When (10-10)-oriented β-phase Si₃N₄ with 3 F in place of each of 3.0 N atoms per nm² of its originally bare surface (1.32 nm² surface cell) is calculated with r2SCAN+rVV10 (remark: a rebuilt layer, which a real surface needn't reach), the modification-induced vacuum level shift, measured against the potential deep inside the slab is 0.78 eV. We ran RPBE//r2SCAN+rVV10 on hydroxylated bixbyite In₂O₃(111), with 3.4 bridging OH per nm², after replacing 0.6 OH per nm² by F (1.78 nm² surface cell) and found that its modification-induced vacuum level shift, measured against the potential deep inside the slab is 0.24 eV. We ran RPBE//r2SCAN+rVV10 on initially bare GaAs(110), after adsorbing 4.4 Cl per nm² (1.35 nm² cell) (remark: a rebuilt layer, which a real surface needn't reach; r2SCAN+rVV10 missed its lab check on level shifts) and found that its modification-induced vacuum level shift, measured against the potential deep inside the slab is 0.86 eV. We ran rev-vdW-DF2//r2SCAN+rVV10 on the HF/α-MoO₃(010) adsorption system (7.0 molecules nm⁻², initially clean surface) (1.29 nm² surface cell) (remark: a rebuilt layer, which a real surface needn't reach; the slab may be too thin) and found that its modification-induced vacuum level shift, measured against the potential deep inside the slab is -0.49 eV. When a rearranged model of OH-containing a-InGaZnO₄ with HCl adsorbed at an areal density of 3.4 nm⁻² (1.16 nm² surface cell) is calculated with rev-vdW-DF2//r2SCAN+rVV10 (remark: a rebuilt layer, which a real surface needn't reach; one patch of a glass that a learned potential made), the modification-induced vacuum level shift, measured against the potential deep inside the slab is 1.20 eV. We ran rev-vdW-DF2//r2SCAN+rVV10 on Br-exchanged Si(100)-(2×1):H (one H per dimer atom) with 0.8 H per nm² converted to Br (1.18 nm² surface cell) (remark: r2SCAN+rVV10 missed its lab check on level shifts) and found that its modification-induced vacuum level shift, measured against the potential deep inside the slab is 0.19 eV. When initially clean AlN(10-10) with 2.2 adsorbed HBr molecules per nm² (0.93 nm² surface cell) is calculated with RPBE//r2SCAN+rVV10, the modification-induced vacuum level shift, measured against the potential deep inside the slab is 0.98 eV. When hydroxylated α-Al₂O₃(0001) (15.3 μ-OH nm⁻²) after adsorbing 1.5 HCl nm⁻² (1.37 nm² surface cell) is calculated with rev-vdW-DF2//r2SCAN+rVV10, the modification-induced vacuum level shift, measured against the potential deep inside the slab is 1.86 eV. We ran RPBE//r2SCAN+rVV10 on initially clean rutile TiO₂(110) with 2.6 O atoms per nm² each replaced by 2 Cl atoms (1.15 nm² surface cell) (remark: a rebuilt layer, which a real surface needn't reach; sensitive to the slab's thickness) and found that its modification-induced vacuum level shift, measured against the potential deep inside the slab is 0.95 eV. We ran HSE06//r2SCAN+rVV10 on amorphous SiO₂ with free OH (rearranged, 2.8 HF adsorbed per nm²) (1.45 nm² surface cell) (remark: a rebuilt layer, which a real surface needn't reach; one patch of a glass that a learned potential made) and found that its modification-induced vacuum level shift, measured against the potential deep inside the slab is 0.32 eV. When m-ZrO₂(-111), clean before modification, with 6.8 O nm⁻² converted to 2 Br each (1.33 nm² surface cell) is calculated with rev-vdW-DF2//r2SCAN+rVV10 (remark: a rebuilt layer, which a real surface needn't reach), the modification-induced vacuum level shift, measured against the potential deep inside the slab is 1.21 eV. We ran rev-vdW-DF2//r2SCAN+rVV10 on single-layer MoS₂ after substitution of 11.5 S/nm² by Cl (1.40 nm² surface cell) and found that its modification-induced vacuum level shift, measured against the potential deep inside the slab is -1.16 eV.